Calculated properties

## Zn4BaSi3 in P4/mmm
PET-OMat-S (machine-learned potential) results
volume per atom: 19.5 Å³/atom

## In3MgBa in I-4m2, +0.5% biaxial strain in the (001) plane
r²SCAN-L results
volume per atom: 29.8 Å³/atom

## W3Cu2 in I4/mmm
DFT-r2SCAN results
volume per atom: 14.3 Å³/atom

## L12 Au3Pt
DFT-r2SCAN results
volume per atom: 16.9 Å³/atom

## CdAuCs2I in P4/nmm, at 8 GPa
DFT-r2SCAN results
volume per atom: 31.3 Å³/atom

## Sn3S2Se4 in P-3m1, +4.5% biaxial strain in the (0001) plane
PET-OMAD-S+D3(BJ) (machine-learned potential) results
remark: doubtful: it relaxed to a cell whose proportions differ from the given one's by over 8%
volume per atom: 22.8 Å³/atom

## IrNiSc2 in Cmmm
r²SCAN+rVV10 results
volume per atom: 16.0 Å³/atom

## VHfB2 in Amm2
MS-B86bl results
volume per atom: 11.0 Å³/atom